Computed values

compound	system	theory	remark	layer-averaged reaction energy per molecule [eV]
a-HfO2 (6.7 OH/nm²)	full inhibitor layer of butylsilane (bound by SiH3(nBu) + H* → SiC4H11* + H2), 1.19 nm² supercell, coverage of 4.2 molecules/nm²	optB88-vdW//r2SCAN+rVV10	r2SCAN+rVV10 missed its lab check on layers' densities and losses; one patch of a glass that a learned potential made; this layer may not form	-1.46
bare TiN(100) surface	full inhibitor layer of phenol (bound by phenol → C6H5O* + ½ H2), 1.78 nm² supercell, coverage of 5.6 molecules/nm²	RPBE//r2SCAN+rVV10	r2SCAN+rVV10 missed its lab check on layers' densities and losses; its electronic state is in doubt	0.02